Calculated properties

At the r²SCAN level, the Σ17[1-10](223) symmetric tilt GB in BCC Nb (remark: not checked against measurements) shows a work of separation (W_sep) of 4.16 J/m2.

According to PBE0-D3(BJ)//ωB97X-D3(BJ), the gas-phase dissociative ionization e⁻ + GaCl(NEt2) → Ga(NEt2) + Cl⁺ + 2 e⁻ (remark: not checked against measurements) has a thermodynamic threshold energy at 0 K of 15.52 eV.

According to HSE06 on r²SCAN geometries, a Ga atom (neighbours O at 1.83, 1.83 and 1.83 Å; nearest metal In at 3.06 Å; 2.01 Å from the defect) at an O vacancy (charge +1; the missing O was bonded to 1 In, 2 Ga and 1 Zn; nearest metals In at 2.0 Å, Ga at 2.0 Å, Zn at 2.5 Å, Ga at 2.5 Å and Ga at 3.5 Å) in amorphous multicomponent oxide with In, Ga and Zn cations in a mole ratio of 3:2:1 (remark: not checked against measurements; a learned potential made the glass; this method's Ga and In couplings were 30 to 70% too small in two measured radicals; the isotropic part lacks core polarization; this form is never the stable one in HSE06) has an isotropic average Tr(A)/3 of the ⁶⁹Ga hyperfine tensor of 630 MHz, a ⁶⁹Ga principal HFCC (smallest in magnitude) of 578 MHz, a ⁶⁹Ga hyperfine principal value (intermediate in magnitude) of 581 MHz and a principal ⁶⁹Ga hyperfine coupling constant of largest magnitude of 730 MHz.

At the rev-vdW-DF2//r²SCAN+rVV10 level, the reaction O-H* + MoCl5 → O-MoCl4* + HCl at a full inhibitor layer of butylphosphonic acid (bound by BuPO3H2 + OH* → PC4H10O3* + H2O; 5.4 per nm²), less one molecule per cell, on amorphous Al2O3 with 7.2 OH per 100 Å² of surface (1.11 nm² surface unit cell) (remark: not checked against measurements; one patch of a glass that a learned potential made; the reference layer relaxed to a lower form; the slab has a lower form) shows a ΔE, separated reactants → separated products of 0.12 eV.

At the ωB97M(2)//PBE0-D3(BJ) level, the gas-phase reaction [GaH2(NH2)]2 → 2 GaH2(NH2) (remark: not checked against measurements) shows a ΔH_diss(298 K) of 190.0 kJ mol⁻¹.

At the HSE06//r²SCAN+rVV10 level, (111)-oriented bixbyite Y2O3 with 3.1 oxygen atoms per nm² of its clean surface exchanged for chlorine at 2 Cl per O (surface unit cell of 1.94 nm²) (remark: a rebuilt layer, which a real surface needn't reach) shows a HOMO level of the slab's upper half relative to vacuum of -8.33 eV and an E_LUMO − E_vac for the upper half of the slab of -2.54 eV.

According to HSE06 on r²SCAN geometries, an O vacancy holding two H (charge +1; as two H on metals; the missing O was bonded to 1 Ga and 3 Zn; nearest metals Zn at 1.8 Å, Zn at 1.9 Å, Zn at 2.6 Å, Ga at 3.1 Å and In at 3.4 Å) in amorphous InGaZnO4 (remark: not checked against measurements; a learned potential made the glass; the structure isn't a minimum in HSE06; this form is never the stable one in HSE06) has a standard deviation σ of the entire In, Ga and H hyperfine pattern in ESR of 18.1 mT, an RMS field spread σB of the whole In, Ga and H EPR hyperfine pattern about its center of gravity (largest single-nucleus contribution excluded) of 10.6 mT and an unpaired-spin participation ratio relative to the cell size (about 170 atoms) of 0.045.

At the PBE0-D3(BJ)//ωB97X-D3(BJ) level, the gas-phase dissociation V(iPr)Cl3 → V(iPr)Cl2 + Cl (remark: not checked against measurements) shows a BDE(0 K) of 3.39 eV.

At the r²SCAN+rVV10 level, Y/Ta co-substituted Hf0.5Zr0.5O2 (monoclinic, P21/c) with cation fractions of 3.12% and 3.12%, respectively (fully relaxed, single Hf15Zr15YTaO64 SQS) shows a ⟨Z*⟩ of Y of 3.95 e, a ⟨Z*⟩ of Hf of 5.19 e, a ⟨Z*⟩ of Zr of 5.26 e, a ⟨Z*⟩ of Ta of 6.24 e and a ⟨Z*⟩ of O of -2.61 e.

According to r²SCAN+rVV10//rev-vdW-DF2, the elementary step SiH2OC(CH3)(CHC(CH3)(O))(ads) → acac(ads) + SiH2(ads) on the Ru(10-15) surface (acac: acetylacetonate) (remark: the same calculation in rev-vdW-DF2 missed its lab check; only an estimate, as no saddle converged) has an activation energy (Ea) relative to the adsorbed reactant state of 0.41 eV.

According to HSE06 (partly with r²SCAN force constants) + T-matrix and Boltzmann transport, a vacant As lattice site in zinc-blende gallium monoarsenide (charge state +3, free-carrier scattering neglected, defect concentration 1 × 10²⁰ cm⁻³) (remark: the same calculation in r2SCAN missed its lab check on dopants that give free carriers; the defect's scattering is probably a little low; a lower structure may have been missed; this charge state may not be the stable one) has a lattice thermal conductivity κL at 200 K of 21.7 W m⁻¹ K⁻¹, a lattice thermal conductivity κL at 400 K of 14.0 W m⁻¹ K⁻¹ and a lattice thermal conductivity κL at 600 K of 10.6 W m⁻¹ K⁻¹.

At the CCSD(T)//ωB97X-D3(BJ) level, the gas-phase dissociative electron attachment e⁻ + PH2(OtBu) → PH(OtBu) + H⁻ (remark: not checked against measurements) shows a thermodynamic threshold energy at 0 K of 2.51 eV.

According to ωB97M-V//ωB97X-D3(BJ), the unimolecular decomposition of the free SiHClBrI cation to Br + SiHClI⁺ (remark: not checked against measurements) has a reaction energy for dissociation at 0 K of 1.62 eV.

At the r²SCAN level, an O atom (bonded to 3 In; 2.03 Å from the defect) at interstitial H (charge +1; as a hydroxyl; nearest metals Zn at 2.4 Å, Zn at 2.6 Å, In at 2.7 Å, In at 2.7 Å and In at 2.8 Å) in amorphous multicomponent oxide with In, Ga and Zn cations in a mole ratio of 2:2:1 (remark: such values missed their lab check; a learned potential made the glass) shows a ¹⁷O quadrupolar coupling constant C_Q of 3.14 MHz and a ηQ of 0.57.

At the r²SCAN+rVV10 level, antipolar orthorhombic (Pbca) ZrO2 with Ce on 6.25% of the cation sites (clamped to the polar phase's (001) plane at 0% biaxial strain, in its own lowest orientation, one quasi-random Zr30Ce2O64 cell) shows a crystal volume per cation-sublattice site of 34.07 Å3 and a (σxx + σyy)/2 with z along the plane normal, tensile positive of -0.4 GPa.

According to CCSD(T)//ωB97X-D3(BJ), YCl3 + SiH4 → Y(SiH3)Cl2 + HCl (silylation, gas phase) (remark: not checked against measurements) has a H(products) − H(reactants) at 298 K of 228.2 kJ mol⁻¹.